Q: What does DFT-r2SCAN give for the Cr2ScTe4 (001) surface in C2/m (film 12.2 angstroms in thickness)?
A: The surface energy σ is 0.80 J/m².

Q: What does DFT-PBEsol give for the (110) surface of Ti3Ru2Pt in P4/mmm (8.8 Å film)?
A: The surface energy σ is 2.11 J/m².

Q: What does EAM (force field) give for the (10-11) surface of Mo6Ni7 in R-3m (8.0 Å film)?
A: The surface energy σ is 2.25 J/m².

Task: estimate the r2SCAN+SOC result for a (10-10) slab of cesium hexachlorostannate (Cs2SnCl6) in P-3m1 (film 18.7 angstroms in thickness).
Answer: surface energy σ 0.13 J/m²

Q: What does DFT-r2SCAN give for the AlZr2C (11-20) surface in R-3m (film 4.9 angstroms in thickness)?
A: The surface energy σ is 2.22 J/m².

Q: What does HISS give for the (010) surface of NbRu3Ni2Al4 in Amm2 (8.4 Å film) (remark: doubtful: it includes the strain energy of another functional's geometry)?
A: The surface energy σ is 2.43 J/m².

Q: What does BLYP give for the InAg6Ba2 (10-10) surface in P-3m1 (film 10.9 angstroms in thickness) (remark: doubtful: it includes the strain energy of another functional's geometry)?
A: The surface energy σ is 0.42 J/m².

Q: What does LAK give for the Al4GaP4As (010) surface in Cm (film 3.9 angstroms in thickness) (remark: doubtful: it includes the strain energy of another functional's geometry)?
A: The surface energy σ is 0.77 J/m².

Q: What does DFT-r2SCAN give for the SnNb (010) surface in Cmcm (film 10.2 angstroms in thickness)?
A: The surface energy σ is 1.15 J/m².

Q: What does WC give for the Cd2Sr (110) surface in Imma (film 6.4 angstroms in thickness)?
A: The surface energy σ is 0.97 J/m².

Task: estimate the HISS result for the Co3Mn2Si (010) surface in Cmmm (film 17.9 angstroms in thickness) (remark: doubtful: it includes the strain energy of another functional's geometry).
Answer: surface energy σ 1.50 J/m²

Task: estimate the DFT-HSE06 result for the La2C2O (010) surface in C2/c (film 6.4 angstroms in thickness) (remark: doubtful: it includes the strain energy of another functional's geometry).
Answer: surface energy σ 0.82 J/m²